* Ca3SnNb2O9 (space group P-3m1): CHGNet 0.3.0 (machine-learned potential) (remark: without LO-TO splitting) maximum zone-center phonon frequency (no LO-TO splitting) 855 cm⁻¹
* AlIrLiNb (space group F$\bar{4}$3m): WC (remark: without LO-TO splitting) maximum zone-center phonon frequency (no LO-TO splitting) 449 cm⁻¹
* AgHf$_2$N$_3$ (space group P$\bar{3}$m1): DFT (r2SCAN) (remark: without LO-TO splitting) maximum zone-center phonon frequency (no LO-TO splitting) 641 cm⁻¹
* Cs$_2$F$_5$HfKO (space group I4mm): DFT (PBEsol) (remark: without LO-TO splitting) maximum zone-center phonon frequency (no LO-TO splitting) 751 cm⁻¹